First-principles data

When the reaction MoO2Cl2 → MoOCl2* + O* at a full inhibitor layer of ethanol (bound by EtOH → C2H5O* + H*; 5.1 per nm²) on bare C54-TiSi2(001) (1.57 nm² cell, gas at 10 Pa) is calculated with transition-state theory on rev-vdW-DF2//r²SCAN+rVV10 (remark: not checked against measurements; from a constrained structure, not a true saddle; the inhibitors move aside, over an unknown barrier; the product can fall back, so it assumes a further step that takes 1 s; the slab has a lower form; the top may be a constrained point on the way into the layer; with estimated vibrations), the common logarithm of the net per-site reaction rate in s⁻¹ at 250 °C, competition from other reactions ignored is -2.0. When the reaction Ru(cymene)(chd·H)* + H2 → Ru(chd·H)(H2)* + cymene (with further changes of bonds) on amorphous SiO2 with 4.1 OH per nm², carrying the product of O-H* + Ru(cymene)(chd) → O-Ru(cymene)(chd·H)* (1.45 nm² cell) is calculated with rev-vdW-DF2//r²SCAN+rVV10 (remark: not checked against measurements; one patch of a glass that a learned potential made; other bonds change too; the precursor's own reaction is doubtful; the slab has a lower form), the reaction energy to the adsorbed products, relative to the separated reactants is 0.71 eV, the E(separated products) − E(separated reactants) is 1.59 eV and the by-product desorption energy is 0.88 eV. We ran transition-state theory on rev-vdW-DF2//r²SCAN+rVV10 on the reaction Si-H* + MoCl5 → Si-Cl* + MoHCl4 on hydrogen-terminated silicon (110) surface with one H atom on each topmost Si (1.25 nm² cell, gas at 10 Pa) (remark: this method missed its lab check on sticking probabilities) and found that its common logarithm of the net per-site reaction rate in s⁻¹ at 150 °C, competition from other reactions ignored is -6.0, its common logarithm of the net per-site reaction rate in s⁻¹ at 250 °C, competition from other reactions ignored is -5.0, its common logarithm of the net per-site reaction rate in s⁻¹ at 350 °C, competition from other reactions ignored is -4.2 and its common logarithm of the net per-site reaction rate in s⁻¹ at 450 °C, competition from other reactions ignored is -3.7. When bis(diethylamino)silane adsorbed on a full inhibitor layer of aniline (bound by aniline → C6H6N* + ½ H2; 5.4 per nm²), less one molecule per cell, on bare (111) face of copper (1.48 nm² cell) is calculated with optB88-vdW//r²SCAN+rVV10 (remark: not checked against measurements), the ΔE_ads for the molecularly adsorbed state (negative = stable) is -0.80 eV. We ran r²SCAN+rVV10 on the reaction Ru(tmm)(CO)3 → Ru(tmm)(CO)2* + CO (Ru(tmm)(CO)3 = tricarbonyl(trimethylenemethane)ruthenium) at a full inhibitor layer of butylphosphonic acid (bound by BuPO3H2 + OH* → PC4H10O3* + H2O; 3.4 per nm²) on amorphous MoO3 with 4.1 OH per nm² (a model of molybdenum's native oxide) (1.46 nm² cell) (remark: not checked against measurements; a structure isn't fully relaxed; one patch of a glass that a learned potential made) and found that its E(separated products) − E(separated reactants) is 1.37 eV. When H2 adsorbed on a full inhibitor layer of ethanol (bound by EtOH + OH* → C2H5O* + H2O; 5.7 per nm²) on wurtzite CoO(0001) with 5.7 bridging OH per nm² (a model of native cobalt oxide) (1.40 nm² cell, gas at 10 Pa) is calculated with transition-state theory on HSE06-D3(BJ)//r²SCAN+rVV10 (remark: r2SCAN+rVV10 missed its lab check on layers' densities and losses; includes a rearrangement of the surface; the reference surface relaxed to a lower form), the log10 of the equilibrium fractional coverage by the intact molecule at 250 °C, ignoring reactions is -8.3. When the reaction O-H* + acetone → O-(acetone·H)* on OH-terminated amorphous HfO2 (6.7 OH nm⁻²) (1.19 nm² cell) is calculated with r²SCAN+rVV10 (remark: this method missed its lab check on barriers; a lower path may exist; one patch of a glass that a learned potential made), the transition-state energy relative to the adsorbed state is 0.92 eV and the E_TS − E(separated reactants) is -0.14 eV. When HfCl4 adsorbed on a full inhibitor layer of 1-hexene (bound by BuCHCH2 → C6H11* + ½ H2; 4.4 per nm²) on bare (0001) face of ruthenium (1.57 nm² cell) is calculated with r²SCAN+rVV10, the nearest-neighbor distance from the molecule's Hf to inhibitor H is 3.02 Å, the height of the precursor Hf atom above the topmost heavy atom of the undisturbed layer is 0.5 Å and the net Bader charge of the adsorbed molecule is 0.01 e. When bis(ethylcyclopentadienyl)ruthenium adsorbed on a full inhibitor layer of butanethiol (bound by BuSH + OH* → C4H9S* + H2O; 5.5 per nm²) on wurtzite ZnO(0001) surface hydroxylated with 5.6 OH/nm² at bridging sites (1.44 nm² cell) is calculated with r²SCAN+rVV10 (remark: not checked against measurements; the polar slab has an unscreened field), the ΔE_ads for the molecularly adsorbed state (negative = stable) is -0.49 eV. When the reaction [CH2O3S]H* + RuO4 → [CH2O3S]ORuO2(OH)* at a full inhibitor layer of methanesulfonic acid (bound by MeSO3H → CH3SO3* + ½ H2; 5.6 per nm²) on pristine TiN(100) (1.78 nm² cell) is calculated with r²SCAN+rVV10 (remark: an unconfirmed saddle; its electronic state is in doubt), the H–O distance between the reacting atoms in the transition state is 1.06 Å, the C–O distance between the reacting atoms in the transition state is 2.20 Å and the C–H distance between the reacting atoms in the transition state is 1.62 Å. We ran transition-state theory on ωB97M-V//r²SCAN+rVV10 on bis(cyclopentadienyl)dihydridomolybdenum adsorbed on a full inhibitor layer of acetic acid (bound by AcOH + NH2* → C2H3O2* + NH3; 4.3 per nm²), less one molecule per cell, on amorphous Si3N4 with 4.3 NH2 and 4.3 NH per nm² (1.16 nm² cell, gas at 10 Pa) (remark: not checked against measurements; one patch of a glass that a learned potential made; the slab has a lower form; with estimated vibrations) and found that its log10 of the equilibrium fractional coverage by the intact molecule at 250 °C, ignoring reactions is -4.2. We ran transition-state theory on r²SCAN+rVV10 on the reaction RuCpEt(CO)2 → C9H9O2Ru* + H* (by C-H scission, on the surface's metal atoms; RuCpEt(CO)2 = dicarbonyl(cyclopentadienyl)(ethyl)ruthenium) on bare cubic-phase TaN(100) with a distortion (1.54 nm² cell, gas at 10 Pa) (remark: this method missed its lab check on sticking probabilities; a structure isn't fully relaxed; assumes that the H is carried off; the ideal slab's distortion is peculiar to this cell; with estimated vibrations) and found that its common logarithm of the net per-site reaction rate in s⁻¹ at 150 °C, competition from other reactions ignored is -2.9, its common logarithm of the net per-site reaction rate in s⁻¹ at 250 °C, competition from other reactions ignored is 0.2, its common logarithm of the net per-site reaction rate in s⁻¹ at 350 °C, competition from other reactions ignored is 2.3 and its common logarithm of the net per-site reaction rate in s⁻¹ at 450 °C, competition from other reactions ignored is 3.6. When the reaction MoO2Br* + H2 → MoHO2* + HBr on hydroxylated monoclinic ZrO2(-111) slab with 4.5 bridging OH groups per square nanometre, bearing the O-H* + MoO2Br2 → O-MoO2Br* + HBr product (1.33 nm² cell, gas at 10 Pa) is calculated with transition-state theory on ωB97M-V//r²SCAN+rVV10 (remark: not checked against measurements; the reference surface relaxed to a lower form), the log10 k_r (reverse reaction, k_r in s⁻¹) at 250 °C is 10.9 and the base-10 logarithm of the reactive sticking coefficient, 250 °C is -18.6. When the reaction MoO2Br* + H2 → MoHO2* + HBr on amorphous TiO2 with 4.1 OH/nm², functionalized by O-H* + MoO2Br2 → O-MoO2Br* + HBr (1.46 nm² cell) is calculated with r²SCAN+rVV10 (remark: one patch of a glass that a learned potential made; the precursor's own reaction is doubtful), the d_TS(H–Br) of the bond formed in the reaction is 1.82 Å, the d_TS(Mo–H) of the bond formed in the reaction is 1.88 Å, the interatomic H–H distance at the TS for a bond that breaks is 0.93 Å, the Mo–Br separation at the saddle point for the bond that breaks is 3.07 Å, the lower bound on the saddle-point imaginary frequency is 196 1/cm and the ΔE_ZPE of the transition state with respect to the isolated reactants is 0.11 eV. When MoO2Cl2 adsorbed on a full inhibitor layer of butylphosphonic acid (bound by BuPO3H2 → PC4H10O3* + ½ H2; 5.4 per nm²) on bare (0001) face of cobalt (1.47 nm² cell) is calculated with transition-state theory on optB88-vdW//r²SCAN+rVV10 (remark: not checked against measurements; with estimated vibrations), the log10 of the rate constant for non-dissociative desorption in s⁻¹ at 250 °C is 13.0. We ran optB88-vdW//r²SCAN+rVV10 on tetrakis(dimethylamido)zirconium adsorbed on a full inhibitor layer of aniline (bound by aniline → C6H6N* + ½ H2; 2.7 per nm²), less one molecule per cell, on bare (110) face of tungsten (1.48 nm² cell) (remark: not checked against measurements; its electronic state is in doubt) and found that its ΔE_ads for the molecularly adsorbed state (negative = stable) is -1.13 eV. When the reaction Si(nPr)(OMe)3 → Si(nPr)(OMe)2* + OMe* (Si(nPr)(OMe)3 = trimethoxy(propyl)silane) on amorphous WO3 surface bearing 4.1 OH groups per square nanometer, a model of the native oxide on W metal (1.46 nm² cell, gas at 10 Pa) is calculated with transition-state theory on r²SCAN+rVV10 (remark: this method missed its lab check on sticking probabilities; a higher saddle may lie on the way; an unconfirmed saddle; from a constrained structure, not a true saddle; one patch of a glass that a learned potential made; the product can fall back, so it assumes a further step that takes 1 s; with estimated vibrations), the common logarithm of the net per-site reaction rate in s⁻¹ at 150 °C, competition from other reactions ignored is -3.6, the common logarithm of the net per-site reaction rate in s⁻¹ at 250 °C, competition from other reactions ignored is -6.4, the common logarithm of the net per-site reaction rate in s⁻¹ at 350 °C, competition from other reactions ignored is -8.3 and the common logarithm of the net per-site reaction rate in s⁻¹ at 450 °C, competition from other reactions ignored is -9.7. When the reaction Ru(chd)(CO)3 → Ru(CO)3* + chd* (Ru(chd)(CO)3 = tricarbonyl(1,3-cyclohexadiene)ruthenium) on OH-terminated disordered RuO2 layer on Ru(0001) at 3.8 OH/nm², modelling native ruthenium oxide (1.57 nm² cell, gas at 10 Pa) is calculated with transition-state theory on r²SCAN+rVV10 (remark: this method missed its lab check on sticking probabilities; a lower, reacted state exists; one patch of a glass that a learned potential made; the saddle may be that of another motion; with estimated vibrations), the log10 of the forward prefactor in s⁻¹ at 250 °C, with the adsorbed state as the initial state is 11.7 and the decadic logarithm of the rate coefficient in s⁻¹ for reaction out of the adsorbed state at 250 °C is -2.7.